DFT results

Crystal & Space group & Case & Functional & Result \\
\hline
HfTiMo2C4 & C2/m & -3% uniaxial strain along [010] & PBE+rVV10L & density of states within about 0.2 eV of the Fermi energy 0.273 states/eV per atom \\
SnPb$_4$Se$_5$ & I4/mmm & - & SevenNet-l3i5 (machine-learned potential) & volume per atom 29.7 Å³ per atom \\
InGa2AlS6 & R3 & - & MACE-MPA-0 (machine-learned potential) & enthalpy of formation -0.61 eV atom⁻¹ \\
Mg2PBr & R3m & -2% biaxial strain in the (11-20) plane & HSE06@PBE & calculated energy gap 1.08 eV \\